First-principles data

PBEsol ΔSCF on r²SCAN+rVV10 geometries gives a surface Ru atom (bonded to 6 Al and 4 Ru, and to O of the adsorbate; 0.1 Å above the adsorbate-free surface's top heavy atom) beside intact adsorbed WOCl4 on clean RuAl(110) surface (1.00 nm⁻² coverage) (remark: its lab check passed, but had no case like this; at best metastable, as a reacted form is lower) a XPS chemical shift of Ru 3d5/2 from the substrate component of 0.04 eV.